Calculations on BaMo2TeO9 (P21) with r2SCAN yield a per-axis rms displacement of Ba atoms from equilibrium at 298 K of 0.118 Å, a per-axis rms displacement of Mo atoms from equilibrium at 298 K of 0.084 Å, a per-axis rms displacement of Te atoms from equilibrium at 298 K of 0.087 Å and a per-axis rms displacement of O atoms from equilibrium at 298 K of 0.111 Å.

With r2SCAN+U, we obtain for Sr2Mn3(HPO4)2(PO4)2 (P2_1/c, No. 14) an rms displacement of Sr along the a axis at 298 K of 0.096 Å, an rms vibrational amplitude of Sr in the b direction at 298 K of 0.102 Å, a u_rms of Sr along c at 298 K of 0.099 Å, an rms displacement of Mn along the a axis at 298 K of 0.098 Å, an rms vibrational amplitude of Mn in the b direction at 298 K of 0.088 Å and a u_rms of Mn along c at 298 K of 0.092 Å.

Calculations on indium tungsten oxide (In6WO12) (R-3, No. 148) with HSE06 yield an electronic contribution to the dielectric constant of 4.49, a real part of the refractive index of 2.12, a birefringence Δn of 0.055, a normal-incidence reflectivity from ε∞ of 0.129 and an αe of 30.1 Å³ per formula unit.

Calculations on the XPS P 2p signal of CdSiP2 (I-42d, No. 122) (reference: CoP, in space group 62) with r2SCAN yield a binding energy below the valence band edge of 127.84 eV, a shift in binding energy of -1.66 eV, an initial-state contribution to the core-level shift of -2.17 eV and a screening correction to the initial-state core-level shift of 0.51 eV.

With r2SCAN, we obtain for langasite-type Sr3Al3TaSi2O14 (remark: signs depend on the cell's orientation) a r11^ion of 0.36 pm/V and a r41^ion of -0.04 pm/V.

With r2SCAN, we obtain for BaGa2SiO6 (C2/c, No. 15) a Ba phonon band center of 103 cm⁻¹, a Ga phonon band center of 248 cm⁻¹, a Si phonon band center of 608 cm⁻¹ and an O phonon band center of 467 cm⁻¹.

With r2SCAN, we obtain for BaMnAsF (P4/nmm, No. 129) (at T = 300 K) a median mean free path (MFP) of heat-conducting phonons of 33 nm, a median heat-carrier speed of 2.0 km/s and a median phonon lifetime (heat-carrying modes) of 15 ps.

Calculations on the Hg-In compound HgIn (R-3m, No. 166) with r2SCAN yield a u_rms of Hg along c at 298 K of 0.180 Å, a root-mean-square displacement of mercury perpendicular to the c axis at 298 K of 0.222 Å, a u_rms of In along c at 298 K of 0.183 Å and a root-mean-square displacement of indium perpendicular to the c axis at 298 K of 0.232 Å.

Calculations on tungsten molybdenum selenide (W2MoSe6) (P-6m2, No. 187) with r2SCAN (remark: signs depend on the cell's orientation) yield a SHG coefficient d22 of -13.5 pm/V.

Calculations on orthorhombic BiB3O6 with r2SCAN yield a powder SHG coefficient of 2.09 pm/V, a largest second-harmonic generation d coefficient for all-parallel polarisations of 2.72 pm/V and a nonlinear optical Miller delta δM of 0.067 pm/V.

With HSE06, we obtain for CaCr2(PO4)2 (P-1, No. 2) an electronic contribution to the dielectric constant of 2.94, a real part of the refractive index of 1.71, a birefringence Δn of 0.026, a normal-incidence reflectivity from ε∞ of 0.069 and an αe of 15.0 Å³ per formula unit.

Calculations on lead oxide (PbO) (Pmn2_1, No. 31) (at T = 300 K) with r2SCAN+rVV10 yield a cubic-to-harmonic force ratio in percent at classical thermal displacements of 19, a percentage contribution of four-phonon processes to the scattering of heat-carrying phonons of 12 and a wave-like tunneling share of κL in percent of 5.

With r2SCAN, we obtain for InSiTe3 (P-31m) a fixed-lattice dE_CBM/dT at 300 K of -0.08 meV/K, a fixed-lattice zero-point renormalisation of the conduction band edge of -17 meV and an electron–phonon renormalisation of the conduction band minimum at 300 K with fixed lattice parameters of -35 meV.

With r2SCAN, we obtain for calcium lutetium ruthenium oxide (Ca2LuRuO6) (P2_1/c, No. 14) a per-axis rms displacement of Ca atoms from equilibrium at 0 K of 0.049 Å, a per-axis rms displacement of Lu atoms from equilibrium at 0 K of 0.029 Å, a per-axis rms displacement of Ru atoms from equilibrium at 0 K of 0.029 Å and a per-axis rms displacement of O atoms from equilibrium at 0 K of 0.057 Å.

Calculations on Ca2OTe (P4/nmm) with r2SCAN yield an electronic contribution to the dielectric constant of 5.12, an ionic permittivity of 8.13, a real part of the refractive index of 2.26, a birefringence Δn of 0.111, a normal-incidence reflectivity from ε∞ of 0.150 and an αe of 12.7 Å³ per formula unit.

With r2SCAN + SOC, we obtain for bismuth indium selenide (BiInSe2) (R3m, No. 160) (remark: The undoped crystal's own electrons and holes change the coefficient by 10 μV/K or more up to 10¹⁸ per cm³ at 300 K, up to 10¹⁹ at 600 K and up to 10²⁰ at 900 K, and the second set's often at heavier doping and lower temperature too. Those values hang on the gap, and on giving electrons and holes the same relaxation time. r2SCAN usually makes a gap too narrow. HSE06 gives these bands a gap of 0.20 eV) a Seebeck tensor component Saa at 300 K without doping of -26 uV/K, a Seebeck tensor component Saa at 600 K without doping of -9 uV/K, a Seebeck tensor component Saa at 900 K without doping of 7 uV/K, a Seebeck coefficient along c at zero doping and T = 300 K of 122 uV/K, a Seebeck coefficient along c at zero doping and T = 600 K of 127 uV/K and a Seebeck coefficient along c at zero doping and T = 900 K of 86 uV/K.

With r2SCAN + SOC, we obtain for electrons as charge carriers in cesium platinum selenide (CsPt2Se3) (R-3m, No. 166) (remark: The undoped crystal's own electrons and holes change the coefficient by 10 μV/K or more up to 10¹⁸ per cm³ at 900 K, and the second set's often at heavier doping and lower temperature too. Those values hang on the gap, and on giving electrons and holes the same relaxation time. r2SCAN usually makes a gap too narrow. HSE06 gives these bands a gap of 1.59 eV) a Seebeck coefficient at 900 K and a carrier concentration of 1e+18 cm⁻³ of -578 uV/K, a Seebeck coefficient at 900 K and a carrier concentration of 1e+19 cm⁻³ of -446 uV/K, a Seebeck coefficient at 900 K and a carrier concentration of 1e+20 cm⁻³ of -254 uV/K and a Seebeck coefficient at 900 K and a carrier concentration of 1e+21 cm⁻³ of -85 uV/K.

Calculations on calcium zinc nickel fluoride (CaZnNiF6) (P4_2nm, No. 102) with r2SCAN+U and HSE06 (remark: signs depend on the cell's orientation) yield an e15 coefficient of 0.02 C/m², an e31 coefficient of 0.00 C/m² and an e33 coefficient of 0.00 C/m².

Calculations on RhSeF (P3m1, No. 156) with r2SCAN+rVV10 and r2SCAN (remark: signs depend on the cell's orientation) yield an e15 coefficient of 0.08 C/m², an e22 coefficient of 0.13 C/m², an e31 coefficient of -0.63 C/m² and an e33 coefficient of -0.44 C/m².

With r2SCAN, we obtain for BiZn2O2(PO4) (Pnma, No. 62) a max. polar LO freq. of 1128 cm⁻¹.

With r2SCAN, we obtain for the Y-Mg-Rh-In compound YMgRh4In2 (P4/mmm, No. 123) a dν/dP of the highest-wavenumber mode of 3.4 cm-1/GPa, a Grueneisen coefficient of the highest-lying vibrational mode of 1.83, a minimum mode Grüneisen parameter γ_min (ω ≥ 50 cm-1) of 1.3 and a bulk modulus B of 147 GPa.

With r2SCAN + SOC, we obtain for AgGa5Se4S4 (P-42m, No. 111) (remark: The undoped crystal's own electrons and holes change the coefficient by 10 μV/K or more up to 10¹⁸ per cm³ at 900 K, and the second set's often at heavier doping and lower temperature too. Those values hang on the gap, and on giving electrons and holes the same relaxation time. r2SCAN usually makes a gap too narrow. HSE06 gives these bands a gap of 1.49 eV) an undoped Seebeck coefficient at 600 K of -437 uV/K and an undoped Seebeck coefficient at 900 K of -288 uV/K.

Calculations on mobile holes (h⁺) in NbO(PO4) (P4/n, No. 85) with r2SCAN + SOC yield a maximum PF/τ at 300 K of 28 ×10¹⁰ W/(m K² s), a maximum PF/τ at 600 K of 47 ×10¹⁰ W/(m K² s) and a maximum PF/τ at 900 K of 56 ×10¹⁰ W/(m K² s).

With HSE06, we obtain for BiCoO(PO4) (P2_1/c, No. 14) an electronic contribution to the dielectric constant of 3.69, a real part of the refractive index of 1.92, a birefringence Δn of 0.058, a normal-incidence reflectivity from ε∞ of 0.099 and an αe of 11.6 Å³ per formula unit.

Calculations on NaMgF3 (Pnma) with r2SCAN yield an rms displacement of F along the a axis at 298 K of 0.103 Å, an rms vibrational amplitude of F in the b direction at 298 K of 0.105 Å and a u_rms of F along c at 298 K of 0.103 Å.

Calculations on Sr3FeSbO7 (I4mm) with r2SCAN+U and HSE06 yield a total (electronic + ionic) dielectric constant of 18.7.

With r2SCAN, we obtain for AgAlSi3O8 (P-1) a frequency ω of the strongest infrared-active mode of 977 cm⁻¹, an integrated intensity of the strongest infrared absorption band of 1446 km/mol, a total integrated IR intensity of 9391 km/mol and a max. polar LO freq. of 1220 cm⁻¹.

Calculations on Gd2GeCl2 (P-3m1, No. 164) (at T = 600 K) with r2SCAN+rVV10 yield a median mean free path (MFP) of heat-conducting phonons of 17 nm, a median heat-carrier speed of 2.0 km/s and a median phonon lifetime (heat-carrying modes) of 8.0 ps.

With r2SCAN+rVV10, we obtain for Mg4Te3S (Pmm2) (at 300 K) a lattice thermal conductivity along the a axis within a single 100 nm grain of 5.3 W m⁻¹ K⁻¹, an intragranular κ_lat along the b axis (grain size 100 nm) of 3.6 W m⁻¹ K⁻¹ and a lattice thermal conductivity along the c axis within a single 100 nm grain of 3.0 W m⁻¹ K⁻¹.

Calculations on 27R-SiC (R3m, No. 160) with r2SCAN yield an average energy of the polar longitudinal-optic modes of 121 meV.

Calculations on Ba2Cu(PO4)2 (C2/m, No. 12) with r2SCAN yield an rms displacement of P along the a axis at 298 K of 0.078 Å, an rms vibrational amplitude of P in the b direction at 298 K of 0.083 Å, a u_rms of P along c at 298 K of 0.086 Å, an rms displacement of O along the a axis at 298 K of 0.098 Å, an rms vibrational amplitude of O in the b direction at 298 K of 0.114 Å and a u_rms of O along c at 298 K of 0.113 Å.

With r2SCAN+U, we obtain for wurtzite MnO (at T = 300 K) a phonon frequency at 50% of cumulative κ_lat (grain size 100 nm) of 95 cm⁻¹ and a phonon frequency at 90% of cumulative κ_lat (grain size 100 nm) of 168 cm⁻¹.